compound	space group	functional	ΔEf [eV per atom]
Na3H2F	C2/c	r2SCAN	-1.17